DFT results

According to HSE06 on r²SCAN geometries, an In atom (neighbours O at 2.06, 2.13, 2.17, 2.19, 2.21 and 2.43 Å; nearest metal Ga at 3.02 Å; 4.19 Å from the defect) at an O vacancy (charge +1; the missing O was bonded to 1 Ga and 3 Zn; nearest metals Ga at 1.6 Å, Zn at 2.0 Å, Zn at 2.7 Å, Zn at 2.8 Å and Ga at 3.6 Å) in InGaZnO4 (amorphous) (remark: not checked against measurements; a learned potential made the glass; this method's Ga and In couplings were 30 to 70% too small in two measured radicals; the isotropic part lacks core polarization; this form is never the stable one in HSE06) has a ¹¹⁵In isotropic hyperfine coupling constant of 24.3 MHz, a principal ¹¹⁵In hyperfine coupling constant of least magnitude of 22.9 MHz, a ¹¹⁵In hyperfine coupling tensor principal component (intermediate in magnitude) of 23.6 MHz and a largest-magnitude principal value of the ¹¹⁵In hyperfine tensor of 26.4 MHz.